* Sr2GaIrO6 in P2_1/c, no. 14: r2SCAN sizes of spin moments (with spin-orbit coupling, Ir) 0.66 μB
* Ba2ZnPuS5 in Cmc2_1, no. 36: r²SCAN+rVV10 sizes of spin moments (with spin-orbit coupling, Pu) 3.80 μB, net spin moment (with spin-orbit coupling) 3.86 μB per formula unit
* KHg2CoO4 in I222, no. 23: r²SCAN+U sizes of spin moments (with spin-orbit coupling, Co) 2.83 μB, sizes of spin moments (with spin-orbit coupling, O) 0.19 μB, net spin moment (with spin-orbit coupling) 4.00 μB per formula unit
* Cs2Pu3RuO12 in P-1: r²SCAN+U sizes of spin moments (with spin-orbit coupling, Ru) 1.44 μB, net spin moment (with spin-orbit coupling) 9.59 μB per formula unit
* KIrF6 in R-3, no. 148: r2SCAN sizes of spin moments (with spin-orbit coupling, Ir) 0.78 μB
* Hf4Fe2In3Sn2 in P2/m, no. 10: r2SCAN sizes of spin moments (with spin-orbit coupling, Hf) 0.14 μB, sizes of spin moments (with spin-orbit coupling, Fe) 1.57 μB
* Cs3PaNp2Se6 in C2/m, no. 12: r²SCAN+rVV10 sizes of spin moments (with spin-orbit coupling, Pa) 1.11 μB, sizes of spin moments (with spin-orbit coupling, Np) 3.63 μB
* Ti5Nb2Au in I4/mmm, no. 139: r2SCAN sizes of spin moments (with spin-orbit coupling, Nb) 0.33 μB
* Cs4NpF10 in I4/m: r2SCAN sizes of spin moments (with spin-orbit coupling, Np) 0.89 μB
* RbK2HgF6 in P2_1/c, no. 14: r2SCAN sizes of spin moments (with spin-orbit coupling, Hg) 0.34 μB
* Am(BF4)3 in P6_3/m, no. 176: r2SCAN sizes of spin moments (with spin-orbit coupling, Am) 5.35 μB, net spin moment (with spin-orbit coupling) 5.83 μB per formula unit
* LiNpAsO in P4/nmm, no. 129: r2SCAN sizes of spin moments (with spin-orbit coupling, Np) 2.65 μB, net spin moment (with spin-orbit coupling) 2.88 μB per formula unit
* Cs2NpBr6 in Fm-3m, no. 225: r²SCAN+U sizes of spin moments (with spin-orbit coupling, Np) 2.84 μB
* Ba2NpNbO6 in C2/m: r²SCAN+U sizes of spin moments (with spin-orbit coupling, Np) 3.14 μB
* Mn2AuSe4 in C2/m, no. 12: r2SCAN sizes of spin moments (with spin-orbit coupling, Mn) 3.62 μB, sizes of spin moments (with spin-orbit coupling, Se) 0.12 μB, net spin moment (with spin-orbit coupling) 7.01 μB per formula unit
* FePt3 in C2/m, no. 12: r2SCAN sizes of spin moments (with spin-orbit coupling, Fe) 3.40 μB